{"formula": "hcp Al(11-20) surface", "sg": "P6_3/mmc, hexagonal", "case": "11.4 Å film", "xc": "DFT (PBE)", "workfunction [eV]": 3.82, "measured": "Al (Fm-3m): work function 4.23 eV"}
{"formula": "Mo", "case": "(001) film, about 8 Å thick, with Nb for the outermost Mo", "xc": "DFT (PBE)", "workfunction [eV]": 3.86}
{"formula": "AlGaTi2(110) surface", "sg": "Pmmm, orthorhombic", "case": "6.9 Å film", "xc": "DFT (PBE)", "workfunction [eV]": 4.29}
{"formula": "LaAgAl3", "sg": "I4mm", "case": "(100) surface, 8.7 Å film", "xc": "r²SCAN+SOC", "workfunction [eV]": 4.01}